First-principles data

AlN(0001) with 0.75 ML OH and 0.25 ML H2O on the top-layer Al sites, etch step *Al + *OH + HCl(g) → *Al-Cl + H2O(g) (HCl turning OH into H2O), 1.00 nm² supercell | HSE06-D3(BJ)//r2SCAN+rVV10 (remark: not checked against measurements; a higher saddle may lie on the way; other bonds change too; the polar slab has an unscreened field; the saddle covers only a later part of the step; the saddle may be that of another motion; the surface is metastable, as it has a lower form) | E_a from the start of the path: 0.51 eV | transition state energy E_TS referenced to the free reactants: -0.38 eV
MgO(111) (hydroxylated, initial bridging OH: 13.1 nm⁻², HCl adsorbed: 1.1 nm⁻²), removal of one surface atom as H2O(g), surface unit cell of 0.92 nm² | r2SCAN+rVV10 (remark: not checked against measurements; an upper bound) | removal energy at the easiest site found, with any ligands taken from the surface: 0.70 eV
a-Ga-Zn-O (cation ratio Ga:Zn = 1:1), O atom (bonded to 4 Zn; 3.28 Å from the defect) at an O vacancy holding one H (charge +1; as H on metal; the missing O was bonded to 1 Ga and 3 Zn; nearest metals Ga at 1.9 Å, Zn at 2.1 Å, Zn at 2.7 Å, Ga at 2.8 Å and Zn at 3.1 Å) | r2SCAN (remark: not checked against measurements; a learned potential made the glass; without the cell's charged background, about 0.2 eV higher per unit of positive charge; with the core hole its sign may differ) | initial-state O 1s core-level shift (CLS) from the mean O binding energy in the defect-free film: -0.61 eV | initial-state O 1s core-level shift (CLS) from the same atom's binding energy in the pristine structure: -0.29 eV
a-Ga-Zn-O (cation ratio Ga:Zn = 2:1), O atom (neighbours Ga at 1.85 Å (which has 4 O), Ga at 1.85 Å (4 O), Zn at 2.02 Å (4 O)), quenched sample no. 4, free of defects, convolved with a 1 eV broadening function, energies calibrated on the observed peak of ZnO | r2SCAN with a full core hole (remark: such values missed their lab check; a learned potential made the glass) | oxygen K-edge photoabsorption onset (defined by σ reaching 0.25 Mb): 532.31 eV | O K-edge absorption centroid position in the 528–548 eV window: 538.80 eV | location of the 1st of 3 maxima in the O K-edge absorption cross-section: 534.2 eV | O K-edge photoabsorption peak location (no. 2 of 3): 538.7 eV | energy of the 3rd of 3 peaks in the O K-edge XAS spectrum: 546.2 eV